Relaxed structures from a DFT study of N on Se's site at the Se core of the 30° Shockley partial in ZnSe (F-43m)

They can include metastable forms and reference structures, such as a clean host or a free molecule. Learned potentials proposed many of the starting structures, and made any amorphous part.

The defect in the dipole's cell (NSe287Zn288, charge -1), relaxed in r2SCAN:
576
Lattice="21.4935 -19.6491 0.9503 20.2659 19.6491 -1.1305 0 0 16.0278" pbc="T T T"
Se 11.006 9.367 -0.534
Zn 27.237 10.272 -0.525
Se 27.239 12.694 -0.491
Se 15.673 6.111 -0.375
Zn 24.95 6.98 -0.413
Se 17.981 9.382 -0.378
Se 24.937 9.417 -0.433
Zn 13.324 10.165 -0.434
Zn 20.294 10.209 -0.377
Se 13.355 12.65 -0.435
Se 20.314 12.663 -0.357
Zn 15.684 13.456 -0.364
Zn 22.632 13.506 -0.391
Zn 22.711 3.687 -0.267
Se 22.66 6.133 -0.35
Zn 17.981 6.92 -0.342
Se 22.673 15.95 -0.324
Zn 18.078 16.758 -0.274
Se 25.247 -0.427 -0.067
Zn 20.603 0.408 -0.08
Zn 27.488 0.464 -0.093
Se 11.402 -0.365 0.009
Zn 13.659 0.416 -0.033
Se 23.119 -3.685 0.098
Zn 18.442 -2.862 0.089
Zn 25.427 -2.888 0.124
Se 16.157 -3.686 0.152
Se 30.204 -3.632 0.233
Se 13.915 -6.956 0.329
Se 27.868 -6.961 0.252
Zn 30.188 -6.143 0.326
Zn 11.501 -2.775 0.325
Zn 9.293 -6.129 0.536
Se 9.264 -3.724 0.571
Zn 32.556 -2.922 0.572
Se 37.231 -3.724 0.658
Zn 4.737 -2.832 0.737
Se 4.812 -0.393 0.835
Se 39.689 -0.428 0.802
Se 32.769 -0.42 0.852
Zn 2.557 0.429 0.945
Zn 37.415 0.415 0.854
Se 37.585 2.864 1.056
Zn 5.157 3.649 1.165
Zn 33.084 3.797 1.2
Se 33.067 6.211 1.267
Zn 30.742 0.668 1.394
Zn 9.736 0.826 1.421
N 9.84 2.803 1.426
Se 30.754 3.034 1.449
Zn 7.552 6.875 1.402
Zn 11.707 3.401 1.508
Se 12.126 5.975 1.534
Zn 28.409 7.038 1.456
Se 28.408 9.458 1.465
Zn 26.1 13.55 1.523
Se 26.13 6.162 1.586
Zn 14.423 6.833 1.613
Se 14.479 9.332 1.573
Se 21.467 9.4 1.623
Zn 16.793 10.165 1.622
Zn 23.774 10.245 1.577
Se 16.835 12.638 1.637
Se 23.786 12.686 1.602
Se 16.936 2.85 1.729
Se 23.895 2.857 1.745
Zn 19.227 3.668 1.747
Zn 26.155 3.728 1.661
Se 19.179 6.123 1.665
Zn 21.479 6.95 1.652
Zn 19.158 13.472 1.651
Se 19.213 15.931 1.72
Zn 21.546 16.78 1.691
Se 21.786 -0.42 1.939
Se 28.71 -0.41 1.936
Zn 17.131 0.402 1.92
Zn 24.062 0.413 1.919
Se 14.871 -0.417 1.973
Se 24.265 -16.766 2.102
Zn 19.652 -15.946 2.132
Se 19.628 -3.682 2.102
Se 26.641 -3.682 2.15
Zn 14.963 -2.85 2.144
Zn 21.926 -2.872 2.089
Se 19.706 -13.493 2.207
Se 26.675 -13.512 2.224
Zn 22.038 -12.677 2.189
Se 22.046 -10.217 2.213
Zn 17.417 -9.386 2.249
Zn 24.373 -9.417 2.23
Se 17.384 -6.945 2.23
Se 24.357 -6.948 2.196
Zn 26.68 -6.163 2.24
Zn 19.689 -6.13 2.183
Zn 28.962 -2.901 2.193
Zn 15.126 -12.636 2.29
Se 29.023 -10.274 2.321
Se 15.104 -10.206 2.325
Se 31.354 -6.959 2.35
Zn 12.744 -6.115 2.331
Se 12.694 -3.7 2.284
Zn 31.34 -9.459 2.404
Zn 10.459 -9.376 2.477
Se 10.445 -6.958 2.523
Zn 33.688 -6.19 2.513
Se 33.734 -3.703 2.578
Zn 8.184 -2.733 2.555
Se 5.869 -3.672 2.716
Zn 36.089 -2.906 2.664
Se 36.233 -0.436 2.843
Zn 6.051 0.422 2.819
Zn 40.867 0.42 2.814
Se 1.382 -0.412 2.939
Se 8.27 -0.379 2.915
Zn 33.991 0.462 2.879
Zn 8.877 3.396 3.025
Se 6.354 2.868 3.147
Zn 36.483 3.719 3.073
Se 34.153 2.889 3.182
Zn 31.911 7.031 3.288
Se 8.694 5.976 3.385
Se 29.59 6.235 3.445
Zn 29.553 3.828 3.469
Zn 10.98 6.857 3.495
Se 11.005 9.36 3.468
Zn 27.238 10.275 3.479
Se 27.238 12.7 3.513
Se 13.362 2.804 3.565
Se 15.67 6.094 3.623
Zn 24.951 6.983 3.593
Se 17.982 9.378 3.626
Se 24.938 9.42 3.573
Zn 13.323 10.164 3.563
Zn 20.294 10.209 3.627
Se 13.355 12.649 3.569
Se 20.316 12.664 3.648
Zn 15.684 13.455 3.639
Zn 22.636 13.509 3.613
Se 27.333 2.89 3.67
Zn 15.65 3.621 3.685
Zn 22.713 3.688 3.739
Se 22.661 6.134 3.656
Zn 17.975 6.914 3.657
Se 22.681 15.955 3.68
Zn 18.079 16.759 3.73
Se 20.43 2.855 3.763
Se 11.459 -0.501 3.877
Se 18.321 -0.415 3.943
Se 25.249 -0.427 3.941
Zn 20.598 0.408 3.926
Zn 27.491 0.465 3.914
Zn 13.655 0.38 3.981
Se 20.78 -16.775 4.127
Zn 23.129 -15.953 4.108
Se 23.12 -3.685 4.107
Zn 18.438 -2.86 4.095
Zn 25.428 -2.889 4.133
Se 23.18 -13.49 4.19
Zn 18.573 -12.664 4.22
Zn 25.525 -12.698 4.213
Se 18.569 -10.216 4.248
Se 25.533 -10.222 4.239
Zn 20.889 -9.402 4.218
Se 20.863 -6.947 4.191
Zn 16.209 -6.119 4.234
Zn 23.177 -6.146 4.192
Se 16.151 -3.682 4.152
Se 30.204 -3.63 4.24
Se 16.249 -13.489 4.282
Zn 13.942 -9.38 4.337
Zn 27.87 -9.443 4.307
Se 13.912 -6.953 4.329
Se 27.867 -6.953 4.26
Zn 30.188 -6.141 4.334
Zn 11.558 -2.84 4.327
Se 11.627 -10.197 4.462
Zn 9.283 -6.099 4.537
Se 9.26 -3.692 4.573
Zn 32.555 -2.919 4.579
Se 37.232 -3.724 4.663
Zn 4.746 -2.83 4.732
Se 4.833 -0.385 4.839
Se 39.69 -0.427 4.806
Se 32.767 -0.419 4.86
Zn 2.567 0.432 4.948
Zn 37.417 0.417 4.859
Se 37.588 2.865 5.064
Zn 5.186 3.671 5.138
Zn 33.083 3.797 5.207
Se 33.067 6.211 5.274
Zn 7.544 6.858 5.349
Zn 30.741 0.668 5.416
Se 9.895 2.775 5.364
Se 30.753 3.034 5.457
Se 12.18 6.074 5.534
Zn 28.409 7.037 5.461
Se 28.406 9.458 5.469
Zn 26.093 13.53 5.53
Zn 12.203 3.571 5.561
Se 26.129 6.161 5.592
Zn 14.483 6.89 5.614
Se 14.498 9.37 5.578
Se 21.464 9.398 5.629
Zn 16.813 10.184 5.626
Zn 23.771 10.239 5.583
Se 16.841 12.652 5.643
Se 23.779 12.68 5.609
Se 16.925 2.853 5.716
Zn 19.22 3.667 5.747
Zn 26.154 3.727 5.668
Se 19.176 6.122 5.668
Zn 21.476 6.948 5.657
Zn 19.165 13.479 5.656
Se 19.215 15.937 5.724
Zn 21.548 16.784 5.694
Zn 10.252 0.325 5.751
Se 23.895 2.856 5.752
Se 21.784 -0.42 5.946
Se 28.707 -0.411 5.945
Zn 17.136 0.409 5.933
Zn 24.06 0.412 5.925
Se 14.876 -0.423 5.992
Se 24.289 -16.763 6.098
Zn 19.655 -15.946 6.139
Se 19.626 -3.681 6.107
Zn 21.924 -2.872 6.096
Se 19.708 -13.493 6.216
Se 26.672 -13.506 6.22
Zn 22.041 -12.677 6.198
Se 22.047 -10.217 6.222
Zn 24.374 -9.42 6.24
Se 24.358 -6.951 6.205
Se 17.382 -6.944 6.236
Zn 19.688 -6.13 6.19
Se 26.64 -3.683 6.159
Zn 14.976 -2.857 6.157
Zn 28.961 -2.903 6.201
Zn 15.126 -12.635 6.297
Se 29.027 -10.284 6.313
Se 15.103 -10.205 6.332
Zn 17.416 -9.385 6.256
Zn 26.68 -6.164 6.252
Zn 12.75 -6.14 6.348
Se 12.712 -3.724 6.306
Zn 31.342 -9.465 6.405
Se 31.354 -6.964 6.356
Zn 10.457 -9.377 6.478
Se 10.442 -6.959 6.515
Zn 33.689 -6.192 6.517
Se 33.735 -3.704 6.584
Zn 8.17 -2.842 6.623
Se 5.845 -3.689 6.726
Zn 36.09 -2.907 6.67
Se 36.235 -0.436 6.848
Zn 40.867 0.421 6.817
Se 1.384 -0.408 6.939
Se 8.219 -0.431 6.903
Zn 5.99 0.448 6.852
Zn 33.994 0.463 6.885
Zn 36.484 3.721 7.08
Se 6.29 2.885 7.185
Se 34.154 2.89 7.189
Zn 8.699 3.6 7.331
Zn 31.909 7.031 7.294
Se 8.675 6.088 7.401
Zn 29.551 3.829 7.476
Se 29.589 6.236 7.451
Zn 11.008 6.868 7.523
Se 11.01 9.368 7.477
Zn 27.236 10.268 7.486
Se 27.235 12.692 7.521
Se 13.438 2.831 7.638
Se 15.685 6.111 7.634
Zn 24.95 6.979 7.599
Se 17.986 9.385 7.634
Se 24.935 9.415 7.58
Zn 13.328 10.172 7.574
Zn 20.297 10.211 7.635
Se 13.356 12.654 7.577
Zn 15.686 13.458 7.647
Zn 22.632 13.505 7.622
Se 27.331 2.889 7.677
Zn 15.734 3.646 7.714
Zn 22.71 3.686 7.745
Se 22.659 6.132 7.662
Zn 17.991 6.924 7.668
Se 20.313 12.664 7.656
Se 22.667 15.95 7.687
Zn 18.08 16.76 7.736
Se 20.426 2.856 7.766
Se 11.449 -0.459 7.931
Se 25.246 -0.428 7.949
Zn 20.6 0.409 7.934
Zn 27.487 0.464 7.922
Se 18.324 -0.415 7.952
Zn 13.686 0.396 7.987
Se 20.79 -16.775 8.13
Zn 23.143 -15.955 8.109
Se 23.118 -3.686 8.115
Zn 18.442 -2.861 8.103
Zn 25.427 -2.89 8.141
Se 23.188 -13.493 8.196
Zn 18.573 -12.663 8.227
Zn 25.534 -12.705 8.23
Se 25.539 -10.23 8.247
Zn 20.888 -9.402 8.226
Se 20.861 -6.947 8.199
Zn 16.211 -6.122 8.243
Zn 23.176 -6.147 8.2
Se 16.156 -3.686 8.166
Se 30.204 -3.634 8.247
Se 16.248 -13.486 8.29
Se 18.568 -10.214 8.256
Zn 27.878 -9.462 8.313
Zn 13.942 -9.386 8.348
Se 13.914 -6.96 8.345
Se 27.87 -6.966 8.266
Zn 30.189 -6.145 8.34
Zn 11.54 -2.85 8.306
Se 11.625 -10.197 8.465
Zn 9.291 -6.141 8.544
Se 9.27 -3.731 8.605
Zn 32.556 -2.922 8.586
Se 37.233 -3.721 8.67
Zn 4.731 -2.845 8.749
Se 39.692 -0.425 8.81
Se 4.813 -0.399 8.853
Se 32.769 -0.42 8.865
Zn 37.418 0.417 8.865
Zn 2.552 0.428 8.959
Zn 9.396 0.287 9.064
Se 37.592 2.866 9.069
Zn 5.153 3.663 9.212
Zn 33.083 3.798 9.214
Se 33.066 6.213 9.28
Zn 30.741 0.668 9.409
Se 9.809 2.766 9.397
Zn 7.539 6.866 9.424
Se 30.753 3.033 9.463
Zn 28.408 7.034 9.469
Se 28.406 9.454 9.477
Zn 26.085 13.517 9.541
Zn 12.162 3.526 9.605
Se 12.164 6.041 9.552
Se 26.127 6.159 9.599
Zn 14.473 6.875 9.626
Se 14.491 9.359 9.586
Se 21.463 9.395 9.637
Zn 16.807 10.179 9.635
Zn 23.769 10.232 9.591
Se 23.771 12.671 9.616
Se 16.946 2.852 9.745
Zn 26.151 3.726 9.675
Se 19.181 6.122 9.679
Zn 21.48 6.946 9.665
Se 16.837 12.647 9.651
Zn 19.16 13.476 9.665
Se 19.21 15.934 9.732
Zn 21.542 16.78 9.706
Se 23.89 2.856 9.76
Zn 19.238 3.667 9.762
Se 28.709 -0.412 9.95
Zn 17.131 0.402 9.938
Zn 24.059 0.413 9.934
Se 14.866 -0.42 10.001
Se 21.782 -0.419 9.954
Se 24.269 -16.768 10.119
Zn 19.662 -15.947 10.144
Se 19.624 -3.68 10.118
Zn 21.923 -2.872 10.104
Se 19.711 -13.494 10.221
Se 26.673 -13.514 10.244
Zn 22.044 -12.681 10.205
Se 22.049 -10.22 10.228
Zn 24.378 -9.424 10.248
Se 24.36 -6.954 10.211
Se 17.38 -6.942 10.247
Zn 19.686 -6.129 10.198
Se 26.642 -3.688 10.165
Zn 14.962 -2.859 10.159
Zn 28.962 -2.904 10.207
Zn 15.124 -12.633 10.306
Se 29.027 -10.282 10.338
Se 15.1 -10.201 10.345
Zn 17.414 -9.383 10.264
Zn 26.684 -6.171 10.257
Se 12.694 -3.704 10.309
Zn 31.343 -9.462 10.418
Se 31.355 -6.963 10.364
Zn 12.744 -6.119 10.351
Zn 10.458 -9.384 10.487
Se 10.445 -6.968 10.53
Zn 33.689 -6.19 10.526
Se 33.735 -3.703 10.591
Zn 8.135 -2.826 10.622
Se 5.825 -3.709 10.737
Zn 36.09 -2.905 10.677
Zn 40.864 0.42 10.826
Se 36.234 -0.435 10.854
Zn 6.019 0.362 10.878
Zn 33.991 0.462 10.892
Se 8.227 -0.473 10.981
Se 1.378 -0.412 10.951
Zn 36.484 3.719 11.084
Se 6.279 2.832 11.225
Se 34.153 2.889 11.194
Zn 31.91 7.031 11.303
Se 8.683 6.014 11.441
Zn 8.686 3.478 11.47
Zn 29.551 3.828 11.483
Se 29.589 6.235 11.459
Zn 10.995 6.857 11.545
Se 11.005 9.359 11.484
Zn 27.235 10.262 11.495
Se 27.233 12.683 11.528
Se 15.681 6.105 11.643
Zn 24.949 6.976 11.608
Se 17.983 9.382 11.641
Se 24.934 9.412 11.588
Zn 13.323 10.168 11.582
Zn 20.295 10.208 11.643
Se 13.353 12.651 11.584
Zn 22.63 13.502 11.63
Se 13.421 2.804 11.654
Se 27.331 2.889 11.683
Zn 15.71 3.636 11.725
Se 22.658 6.13 11.672
Zn 17.987 6.92 11.674
Se 20.311 12.661 11.663
Zn 15.683 13.457 11.655
Se 22.663 15.946 11.697
Zn 18.078 16.759 11.745
Se 20.424 2.855 11.786
Zn 22.708 3.685 11.757
Se 11.418 -0.491 11.932
Zn 20.595 0.408 11.942
Zn 27.49 0.464 11.927
Se 18.316 -0.412 11.962
Se 25.248 -0.429 11.954
Zn 13.627 0.335 12.011
Se 20.785 -16.776 12.142
Zn 23.138 -15.957 12.136
Se 23.12 -3.686 12.119
Zn 18.433 -2.859 12.113
Zn 25.428 -2.89 12.145
Se 23.186 -13.494 12.207
Zn 18.573 -12.664 12.232
Zn 20.889 -9.403 12.23
Se 20.863 -6.948 12.203
Zn 23.177 -6.148 12.205
Se 16.144 -3.677 12.176
Se 16.249 -13.488 12.295
Zn 25.532 -12.707 12.252
Se 18.569 -10.216 12.26
Se 25.538 -10.232 12.258
Zn 27.878 -9.462 12.337
Se 27.87 -6.967 12.277
Zn 16.204 -6.114 12.252
Zn 30.188 -6.145 12.349
Se 30.204 -3.634 12.254
Zn 13.937 -9.369 12.357
Se 13.904 -6.94 12.358
Zn 11.546 -2.825 12.354
Se 11.626 -10.197 12.476
Zn 9.285 -6.136 12.555
Se 9.268 -3.738 12.599
Zn 32.555 -2.921 12.593
Se 37.23 -3.723 12.677
Zn 4.726 -2.845 12.765
Se 39.689 -0.427 12.819
Se 4.801 -0.405 12.881
Se 32.767 -0.42 12.874
Zn 37.415 0.415 12.872
Zn 2.548 0.43 12.973
Se 37.586 2.864 13.076
Zn 33.083 3.798 13.22
Zn 5.183 3.647 13.261
Se 33.066 6.212 13.288
Zn 30.741 0.668 13.427
Se 30.753 3.034 13.47
Zn 7.554 6.825 13.457
Zn 28.409 7.036 13.477
Se 28.407 9.455 13.486
Zn 26.088 13.518 13.546
Se 9.89 2.779 13.574
Zn 12.199 3.577 13.63
Se 12.177 6.08 13.568
Se 26.129 6.16 13.607
Zn 14.48 6.893 13.634
Se 14.496 9.372 13.594
Se 21.461 9.394 13.645
Zn 16.811 10.185 13.642
Zn 23.767 10.233 13.599
Se 23.773 12.671 13.624
Zn 26.154 3.726 13.682
Se 19.174 6.121 13.688
Zn 21.475 6.945 13.673
Se 16.839 12.651 13.658
Zn 19.162 13.478 13.672
Se 19.21 15.934 13.741
Zn 21.543 16.781 13.715
Zn 10.2 0.297 13.831
Se 16.915 2.858 13.768
Se 23.895 2.856 13.767
Zn 19.214 3.666 13.776
Zn 24.061 0.412 13.938
Se 14.871 -0.415 14.019
Se 21.784 -0.42 13.958
Se 28.708 -0.411 13.957
Zn 17.132 0.412 13.953
Se 24.279 -16.768 14.137
Se 19.626 -3.682 14.12
Zn 21.924 -2.872 14.108
Zn 19.652 -15.946 14.151
Se 19.708 -13.493 14.228
Zn 22.04 -12.678 14.213
Se 22.046 -10.218 14.234
Se 24.358 -6.951 14.217
Se 17.382 -6.944 14.249
Zn 19.688 -6.131 14.202
Se 26.641 -3.684 14.171
Zn 14.964 -2.85 14.183
Zn 28.961 -2.903 14.214
Se 26.676 -13.523 14.258
Zn 15.125 -12.634 14.309
Se 29.029 -10.306 14.349
Se 15.102 -10.203 14.345
Zn 17.416 -9.385 14.269
Zn 24.374 -9.42 14.254
Zn 26.681 -6.165 14.263
Zn 31.338 -9.469 14.427
Se 31.353 -6.967 14.371
Zn 12.738 -6.104 14.377
Se 12.69 -3.683 14.353
Zn 10.46 -9.381 14.497
Se 10.445 -6.965 14.54
Zn 33.687 -6.194 14.535
Se 33.734 -3.706 14.599
Zn 8.143 -2.824 14.606
Se 5.833 -3.709 14.743
Zn 36.089 -2.908 14.685
Zn 40.859 0.419 14.835
Se 36.235 -0.437 14.863
Zn 6.03 0.451 14.865
Zn 33.994 0.461 14.899
Se 8.206 -0.473 14.96
Se 1.371 -0.413 14.962
Zn 36.482 3.719 15.092
Se 6.383 2.869 15.244
Se 34.152 2.889 15.202
Zn 31.911 7.032 15.311
Zn 29.552 3.83 15.49
Se 8.698 5.99 15.473
Se 29.59 6.236 15.467
Zn 10.984 6.868 15.571
Se 13.362 2.853 15.717
Se 27.333 2.889 15.691
Se 20.428 2.855 15.786
Zn 8.957 3.426 15.806
Zn 15.672 3.648 15.76
Se 18.328 -0.416 15.964
Se 20.776 -16.776 16.147
Zn 23.125 -15.954 16.134
Se 23.182 -13.491 16.212
Zn 18.572 -12.664 16.239
Zn 20.887 -9.402 16.237
Se 20.862 -6.947 16.21
Zn 23.176 -6.146 16.211
Se 16.248 -13.488 16.301
Zn 25.53 -12.701 16.255
Se 18.568 -10.215 16.267
Se 25.535 -10.225 16.261
Zn 27.874 -9.455 16.33
Zn 16.212 -6.121 16.257
Zn 13.942 -9.383 16.36
Se 11.626 -10.197 16.485
